First-principles data

CaMg₃C₄N₈ (R3̄m) was studied in DFT (r2SCAN), where its conduction-band effective mass equals 0.90 m0.